Calculated properties

monoclinic HfO₂, molybdenum dopant on a hafnium site (MoHf), N↑ − N↓ equivalent to 0 μB at q = +2 and 1 μB at q = +1 / r²SCAN + one-dimensional multiphonon theory with HSE06 coupling (remark: the host also self-traps holes; other routes probably dominate; depends on where the coupling is taken; such values missed their lab check badly, and real capture can be far faster) / σ_p (direct multiphonon, 300 K, q = +1): 2.9e-21 cm²